Computed values

a-InGaZnO4 model prepared by cooling at 3 K/ps, O atom (neighbours Ga at 1.81 Å (which has 4 O), Zn at 2.01 Å (4 O), In at 2.13 Å (5 O); 2.88 Å from the defect) at an O vacancy (charge 0; the missing O was bonded to 1 In and 2 Ga; nearest metals Ga at 1.5 Å, Ga at 1.7 Å, In at 2.4 Å, In at 3.2 Å and Ga at 3.6 Å) by LAK on r2SCAN geometries (remark: such values missed their lab check; a learned potential made the glass) → quadrupole coupling C_Q of ¹⁷O 4.81 MHz, field-gradient asymmetry η 0.09